{"formula": "CdBr2", "case": "2D sheet, lattice parameters set to CdCl2 values", "xc": "r2SCAN", "nearest-neighbor distance averaged over all atoms [angstrom]": 2.768, "distance between the outermost atomic planes [angstrom]": 3.287, "average Br-site bond length (3 nearest neighbors) [angstrom]": 2.768}
{"formula": "TaW5Mo4", "sg": "P4/mmm", "xc": "EAM (force field)", "frequency of the lowest Γ-point optical mode (negative values denote imaginary frequencies) [cm⁻¹]": 57.56}